## amorphous InGaZnO4 quenched at 3 K/ps, Zn atom (neighbours O at 1.96, 2.02 and 2.03 Å; H at 1.61 Å; nearest metal Zn at 2.65 Å; 1.61 Å from the defect) at an O vacancy with one H 2.1 Å away (charge -1; as H on metal; the missing O was bonded to 2 In, 1 Ga and 1 Zn; the metals nearest to the vacant site are In at 1.3 Å, In at 2.1 Å, Ga at 2.3 Å, Zn at 2.7 Å and Ga at 3.4 Å)
r2SCAN ΔSCF results
remark: not checked against measurements; a learned potential made the glass; metals trap two of the electrons, and in HSE06 such forms are almost never as stable as charge +1; without the cell's charged background, about 0.2 eV higher per unit of positive charge
core-level Zn 2p binding-energy shift (relative to its element's mean in the defect-free film): 0.25 eV

## HfZrO4 (space group Pc), Si on Hf's site next to interstitial O, polar orthorhombic phase, Hf and Zr in alternate (001) planes, charge -2, at a 3-fold site of O, C1 symmetry, atom: the defect's O, with 1 Si, 1 Hf, 1 Zr and 6 O as neighbours
DFT-r2SCAN results
on-site force constant (stiffest axis, with all other atoms held): 31.9 eV/Å²
on-site force constant (middle axis, with all other atoms held): 17.1 eV/Å²
on-site force constant (softest axis, with all other atoms held): 6.58 eV/Å²

## amorphous carbon-doped silicon oxide (SiCOH) with a methyl/Si molar ratio of one third (represented by Si30C10O55H30), reaction Si-O + HBr → Si-Br + H-O of one molecule with one Si-O bond, attack at the Si of one SiO3C1 unit, 1.63 Å bond taken as typical, leaving O shared by 2 Si with a bridging angle of 144°
r2SCAN+rVV10 results
remark: this method missed its lab check on reaction energies; the glass is a bond-switching model; the attacked bond doesn't fully break
free energy of reaction (each gas at 1 bar, 25 °C): 1.70 eV
free energy of reaction (each gas at 1 bar, 400 °C): 2.28 eV
free energy of reaction (each gas at 1 bar, 900 °C): 3.02 eV

## atomic C adsorbed on Ir(211) precovered with 3.7 CHC per nm², 1.09 nm² cell
optB88-vdW//rev-vdW-DF2 results
remark: the same calculation in rev-vdW-DF2 missed its lab check on clean surfaces; the search may have missed a lower arrangement of the layer
formation energy (against CH4(g) and H2(g)): 1.79 eV
change in adsorption energy from the clean surface (positive if weaker): 0.47 eV

## the reaction Al(C2H5)3* → Al(C2H5)2* + C2H5* on Al/Sc-terminated Al3Sc(111) precovered with 5.2 C2H5 per nm², 1.16 nm² cell
harmonic transition-state theory on rev-vdW-DF2 results
remark: this method missed its lab check on clean surfaces' barriers; the layer rearranges into a higher form than its reference, and a lower one may exist; may be too fast, as any rise to the separated fragments isn't counted
log10 of the forward rate constant in s⁻¹ (200 °C): -12.0
log10 of the forward rate constant in s⁻¹ (300 °C): -8.2
log10 of the forward rate constant in s⁻¹ (400 °C): -5.6
log10 of the reaction probability per collision from the gas (300 °C, if the layer doesn't block it): -20.6

## the reaction Zr(CH3O)(MeCp)(CH3)* → Zr(MeCp)(CH3)* + CH3O* on Si-terminated ZrSi2(021) (axes c < a < b)
r2SCAN+rVV10//rev-vdW-DF2 results
remark: this method puts whole depositions too far uphill
reaction energy (each species adsorbed separately): -0.31 eV

## AlN, magnesium–scandium defect pair (Mg_Al–Sc_Al), charge 0, spin 1/2, about Cs symmetry, nucleus: Al with 4 N at 1.89 to 1.90 Å, 2.86 Å from the atom with the most spin
r2SCAN on HSE06 geometries results
quadrupole coupling eQVzz/h of ²⁷Al: 1.66 MHz
net spin on the atom (in its Voronoi cell): -0.004 electrons

## amorphous In-Zn oxide (In:Zn = 5:1), In atom (neighbours O at 2.12, 2.13, 2.14, 2.15, 2.18 and 2.29 Å; nearest metal Zn at 3.09 Å), defect-free, quenched sample 4
HSE06 ΔSCF on r2SCAN geometries results
remark: not checked against measurements; a learned potential made the glass
core-level In 3d binding-energy shift (relative to its element's mean in the defect-free film): -0.43 eV

## Co (space group #194), tensile axis ∥ [10-11], all other σij = 0
DFT-PBEsol results
distance between the Co-Co neighbours that the load stretches most (at 0% tensile strain): 2.439 Å
distance between the Co-Co neighbours that the load stretches most (at 1% tensile strain): 2.459 Å
distance between the Co-Co neighbours that the load stretches most (at 2.5% tensile strain): 2.490 Å
distance between the Co-Co neighbours that the load stretches most (at 5% tensile strain): 2.549 Å
distance between the Co-Co neighbours that the load stretches most (at 6.2% tensile strain): 2.588 Å
distance between the Co-Co neighbours that the load stretches most (at 7.5% tensile strain): 2.659 Å

## neutral complex [Bi(C2H5O7P2)(H2O)4] in water, roughly pentagonal bipyramidal, singlet, ligand bound by 1 alcohol O and 2 phosphoryl O, protonated at phosphoryl O ×2; ligand, in any protonation state: 1-hydroxyethane-1,1-diphosphonate
ωB97M-V/SMD//B3LYP-D4 with 12 explicit outer waters results
total intrinsic atomic orbital charge on the outer waters: 0.00 e

## non-crystalline In-Ga oxide of metal composition In:Ga = 1:5, O atom (bonded to 1 In and 2 Ga; 2.56 Å from the defect) at an O vacancy (charge +2; the missing O was bonded to 1 In and 2 Ga; nearest metals Ga at 2.1 Å, Ga at 2.4 Å, In at 2.5 Å, Ga at 3.6 Å and Ga at 3.6 Å)
LAK on r2SCAN geometries results
remark: such values missed their lab check; a learned potential made the glass; includes a lasting rearrangement of the glass
quadrupole coupling C_Q of ¹⁷O: 2.71 MHz

## SnO2(110) (rutile) with a fluorinated surface of 4.7 terminal and 4.7 bridging F per square nanometre, etch step *SnF2 + HCl(g) → *SnF2-Cl + H (on 1 O) (HCl splitting its H-Cl bond), Sn site with starting neighbours O 2.02, O 2.02, O 2.03, O 2.03, F 2.08, F 2.08 Å, cell area 1.29 nm²
r2SCAN+rVV10 results
remark: sensitive to the slab's thickness; charges from the smooth valence density
total Bader charge of the atoms that came from the gas (at the transition state): 0.13 e
total Bader charge of the atoms that came from the gas (with the products adsorbed): 0.23 e

## AlOs (space group #221), suspended (111)-oriented film, 0.43 nm in thickness,, 5-atomic-layer slab with two Al-terminated surfaces
DFT-r2SCAN results
remark: this method missed its lab check on elements' work functions; magnetic here, unlike the bulk, perhaps spuriously
work function: 4.71 eV

## nucleophilic cleavage by F⁻ of the Si–N bond in the SiF3-NHSiH3 cluster model of Si3N4 in aqueous media, microsolvated by 2 extra waters, 1 mol/L etchant, associative route, not the most favorable path found
ωB97M-V/C-PCM//B3LYP-D4 results
remark: this method missed its lab check; ωB97M-V's Si-N barriers are far below those from measured etch rates
Gibbs energy barrier at 25 °C (largest rise from the reactants or any minimum reached first): 45.0 kJ/mol

## GaAs (space group #216), As-site Ge at a perfect 60° dislocation with As core, Burgers vector 1/2⟨110⟩, line along ⟨110⟩, glide plane (111), core structure: glide set, with a 5/7 ring and a single period, one defect per 16.0 Å of line
DFT-r2SCAN results
remark: not checked against measurements; includes the potential of a charged line, which depends on the cell
transition level above the bulk valence band (+1/-1, at the core): 0.68 eV

## aqueous [Ga(C6H6NO6)(H2O)2], octahedral, singlet, ligand bound by 1 amine N and 3 carboxyl O; ligand, in any protonation state: nitrilotriacetate
B3LYP-D4/C-PCM with no outer waters results
O-H bond length of the most positive H: 0.974 Å
zero-point energy: 481.1 kJ/mol
coordination number of Ga: 6